First-principles data

compound & system & method & result \\
\hline
second intermediate in the aqueous cleavage of the Ge-N bond of Ge(OH)3-NH2 (a cluster model of the oxidised surface of a nitride of Ge) by OH⁻ & 3 further explicit waters, etchant at 1 mol/L, associative path; at this point: adduct & B3LYP-D4/C-PCM & Ge–N distance to the leaving group 2.114 angstrom \\
the third transition state in the aqueous cleavage of the Ge-N bond of Ge(OH)3-NHGe(OH)3 (a cluster model of the oxidised surface of a nitride of Ge) by water & 3 further explicit waters, in pure water, associative path; at this point: Ge-N breaks & B3LYP-D4/C-PCM & Ge–N distance to the leaving group 2.683 angstrom; magnitude of the unstable-mode frequency 49 cm^-1 \\
third transition state in the aqueous cleavage of the Ge-N bond of Ge(OH)3-NHGe(OH)3 (a cluster model of the oxidised surface of a nitride of Ge) by F⁻ & 3 further explicit waters, etchant at 1 mol/L, associative path; at this point: H transfer & B3LYP-D4/C-PCM & Ge–N distance to the leaving group 2.125 angstrom; magnitude of the unstable-mode frequency 431 cm^-1 \\